Calculated properties

At the level of a mean-field microkinetic model on RPBE//rev-vdW-DF2 (worse than guessing on published processes), thermal ALD of Mo on Mo(111) from Mo(N(CH3)2)4, then Al(CH3)3 (doses: 10 Pa for 2 s then 100 Pa for 10 s, with 5 s purges) (remark: this model missed its lab check; the model has no sink for the precursor's carbon, so any that stays limits growth; saturation is unsure, as dense layers rebuild the surface; no growth of Mo, with solid C favoured; that may be false, as this functional puts deposition too far uphill) shows a net growth per cycle (GPC) of Mo at 100 °C of 0.00 atoms/nm², a net growth per cycle (GPC) of Mo at 200 °C of 0.00 atoms/nm² and a net growth per cycle (GPC) of Mo at 300 °C of 0.00 atoms/nm².
According to a mean-field microkinetic model on RPBE//rev-vdW-DF2 (worse than guessing on published processes), thermal ALD of Mo5Si3 on Si-terminated Mo5Si3(110) from Mo(N(CH3)2)4, then SiH3N(CH3)2 (doses: 10 Pa for 2 s then 100 Pa for 10 s, with 5 s purges) (remark: this model missed its lab check; growth from the precursor alone may be false; the model has no sink for the precursor's carbon, so any that stays limits growth; saturation is unsure, as dense layers rebuild the surface; no growth of Mo5Si3; that may be false, as this functional puts deposition too far uphill) has a net growth per cycle (GPC) of Mo at 100 °C of 0.00 atoms/nm², a net growth per cycle (GPC) of Si at 100 °C of 0.00 atoms/nm², a net growth per cycle (GPC) of Mo at 200 °C of 0.00 atoms/nm², a net growth per cycle (GPC) of Si at 200 °C of 0.00 atoms/nm², a net growth per cycle (GPC) of Mo at 300 °C of 0.00 atoms/nm² and a net growth per cycle (GPC) of Si at 300 °C of 0.00 atoms/nm².
At the level of a mean-field microkinetic model on rev-vdW-DF2 (worse than guessing on published processes), thermal atomic layer deposition of MoSi2 on the Si-terminated (10-11) surface of hexagonal MoSi2 using Mo(PF3)6 followed by Si2H6 (doses: 10 Pa for 2 s then 100 Pa for 10 s, with 5 s purges) (remark: this model missed its lab check; no growth of MoSi2; that may be false, as this functional puts deposition too far uphill) shows a net growth per cycle (GPC) of Mo at 100 °C of 0.00 atoms/nm², a net growth per cycle (GPC) of Si at 100 °C of 0.00 atoms/nm², a net growth per cycle (GPC) of Mo at 200 °C of 0.00 atoms/nm², a net growth per cycle (GPC) of Si at 200 °C of 0.00 atoms/nm², a net growth per cycle (GPC) of Mo at 300 °C of 0.00 atoms/nm² and a net growth per cycle (GPC) of Si at 300 °C of 0.00 atoms/nm².